Calculated properties

According to r2SCAN+U, MoInFeO6 (space group P21) has a volume of 12.9 Å³/atom.

At the r2SCAN level, Sc3ZrCo3Pd4Sn4 (space group R3m) shows a volume of 17.6 Å³/atom.

According to r2SCAN, Mn2GaSi (space group Cmcm) has a volume of 13.5 Å³/atom.

According to r2SCAN, CuSrS2O6 (space group P-1) has a volume of 13.5 Å³/atom.

At the r2SCAN level, GaVPt2 (space group I4/mmm) shows a volume of 14.6 Å³/atom.

According to r2SCAN, CuMoCa2 (space group Pmmn) has a volume of 27.0 Å³/atom.

At the r2SCAN level, ZrSi6 (space group R-3m) shows a volume of 19.2 Å³/atom.

According to r2SCAN, RuCu5O4 (space group Pmmm) has a volume of 16.0 Å³/atom.

At the HSEsol level, AgRbCl3 (space group I4/mmm) shows a volume of 25.7 Å³/atom.

According to r2SCAN, tantalum diarsenide (space group C2/m) has a volume of 18.1 Å³/atom.

According to r2SCAN, LiAlSe2O8 (space group C2/m) has a volume of 11.6 Å³/atom.

At the r2SCAN level, GaCo2Ge (space group Fm-3m) shows a volume of 11.8 Å³/atom.

According to r2SCAN, AuGaSiO5 (space group Pnma) has a volume of 11.5 Å³/atom.

At the r2SCAN level, TiGa2MgO6 (space group Pna21) shows a volume of 10.5 Å³/atom.

According to r2SCAN, WNF (space group P3) has a volume of 11.8 Å³/atom.

At the r2SCAN level, Tl5Si2 (space group Pmm2) shows a volume of 27.2 Å³/atom.